Simulation summary

With r²SCAN, we obtain for Ni6 P5 Sc2 [I4/mmm] a real part of the relative permittivity at 633 nm of -1.1 and an imaginary part of the dielectric function at 633 nm of 15.

With r²SCAN, we obtain for SrScB12 [P4/mmm] a real part of the relative permittivity at 633 nm of 9.5 and an imaginary part of the dielectric function at 633 nm of 5.2.

With r²SCAN, we obtain for AgBi2TeO8 [C2/m] a real part of the relative permittivity at 633 nm of 2.5 and an imaginary part of the dielectric function at 633 nm of 3.1.

Calculations on Ga12 Pt6 Sr1 [R-3m] with r²SCAN yield a real part of the relative permittivity at 633 nm of 2.4 and an imaginary part of the dielectric function at 633 nm of 31.

Calculations on In1 Si1 Sr1 [P63/mmc] with r²SCAN yield a real part of the relative permittivity at 633 nm of 11 and an imaginary part of the dielectric function at 633 nm of 13.

Calculations on La5 N4 O1 [Immm] with r²SCAN yield a real part of the relative permittivity at 633 nm of 5.2 and an imaginary part of the dielectric function at 633 nm of 2.0.

With r²SCAN, we obtain for Hf1 Ti1 Zn2 [P4/mmm] a real part of the relative permittivity at 633 nm of -1.1 and an imaginary part of the dielectric function at 633 nm of 18.

Calculations on La12 Rh6 Sn1 [Im-3] with r²SCAN yield a real part of the relative permittivity at 633 nm of -2.9 and an imaginary part of the dielectric function at 633 nm of 17.